Calculated properties

* a single Ag adatom at an A step (with a square microfacet) of Rh(111): transition-state theory on r2SCAN+rVV10 with PBEsol's prefactor (remark: this method missed its lab check on barriers; the slab's magnetism may be an artefact) rate per path of hopping on the terrace (25 °C) 4.2e+10 s⁻¹
* single Co adatom at a close-packed step of Mo(110): transition-state theory on PBEsol with r2SCAN+rVV10's prefactor (remark: the same calculation in r2SCAN+rVV10 missed its lab check on barriers; functionals disagree on its spin) rate per path of hopping on the terrace (25 °C) 670 s⁻¹, rate per path of hopping on the terrace (100 °C) 56000 s⁻¹, rate per path of hopping on the terrace (250 °C) 8.7e+06 s⁻¹, rate per path of hopping on the terrace (400 °C) 1.4e+08 s⁻¹